First-principles data

non-crystalline SiO₂ with 4.1 surface OH groups per square nanometer, reaction O-[C5H15N2Si]* + HfCl4 → O-HfCl3* + [C5H15N2Si]Cl at a full inhibitor layer of tris(dimethylamino)(methyl)silane (bound by SiMe(NMe2)3 + H* → SiC5H15N2* + C2H7N; 1.4 per nm²), slab cell with a surface area of 1.45 nm² | rev-vdW-DF2//r²SCAN+rVV10 (remark: not checked against measurements; an unconfirmed saddle; one patch of a glass that a learned potential made; other bonds change too; the slab has a lower form) | TS energy relative to separated reactants 0.87 eV | reaction barrier from the adsorbed state 1.49 eV